Computed values

With MACE-MPA-0 (machine-learned potential), we obtain for KSb2 in Fd-3m a lowest ω_opt(Γ) (< 0 if imaginary) of -55.07 cm⁻¹.
With SevenNet-0 (machine-learned potential), we obtain for wurtzite HgSe a lowest ω_opt(Γ) (< 0 if imaginary) of 17.22 cm⁻¹.
With PET-OMAD-S (machine-learned potential), we obtain for MoZrCN in P4/mmm a lowest ω_opt(Γ) (< 0 if imaginary) of 61.48 cm⁻¹.
With PET-MAD-S 1.6 (machine-learned potential), we obtain for Al4AsPSb2 in Pm a lowest ω_opt(Γ) (< 0 if imaginary) of 62.91 cm⁻¹.
With SevenNet-l3i5+D3(BJ) (machine-learned potential), we obtain for Zn3In2Te6 in P3m1 a lowest ω_opt(Γ) (< 0 if imaginary) of 12.59 cm⁻¹.
With DFT-r2SCAN, we obtain for CdZnSSe in R3m (+1% equibiaxial strain in (0001)) a lowest ω_opt(Γ) (< 0 if imaginary) of 47.61 cm⁻¹.
With DFT-r2SCAN, we obtain for SiO2 in Imma (+1.6% biaxial strain in (100), no Poisson relaxation) a lowest ω_opt(Γ) (< 0 if imaginary) of 72.37 cm⁻¹.
With DFT-PBEsol, we obtain for BaPbHf2O6 in P4/mmm a lowest ω_opt(Γ) (< 0 if imaginary) of -82.75 cm⁻¹.
With DFT (LDA), we obtain for NaHS in P21/m (+1.8% [001]/[010] shear strain) a lowest ω_opt(Γ) (< 0 if imaginary) of 79.60 cm⁻¹.
Calculations on Pd4GeSi3 in Cmc21 with PET-OMat-S (machine-learned potential) yield a lowest ω_opt(Γ) (< 0 if imaginary) of 68.62 cm⁻¹.
Calculations on Hg3SSeTe in P3m1 (on the lattice of Cd3SSeTe) with DFT-PBE yield a lowest ω_opt(Γ) (< 0 if imaginary) of 16.11 cm⁻¹.
Calculations on ordered Sn0.25Si0.25Ge0.5 in P3m1 with PET-OMat-S (machine-learned potential) yield a lowest ω_opt(Γ) (< 0 if imaginary) of 41.68 cm⁻¹.
With DFT-PBEsol, we obtain for Na2PtCl6 in Fm-3m a lowest ω_opt(Γ) (< 0 if imaginary) of -81.01 cm⁻¹, a mean electronic dielectric constant ε_∞ of 3.620, a zero-frequency electronic refractive index (directional average) of 1.903 and a signed birefringence (n_ε − n_ω) of 0.000.
Calculations on ZrTi2Nb2N5 in R3m with PET-OMat-S (machine-learned potential) yield a lowest ω_opt(Γ) (< 0 if imaginary) of 98.56 cm⁻¹.
With SevenNet-l3i5 (machine-learned potential), we obtain for Pb2CrReO6 in Fm-3m a lowest ω_opt(Γ) (< 0 if imaginary) of -115.3 cm⁻¹.
Calculations on CdZn2O3 in P63mc (+2.4% [0001] uniaxial strain) with optB88-vdW yield a lowest ω_opt(Γ) (< 0 if imaginary) of 20.00 cm⁻¹.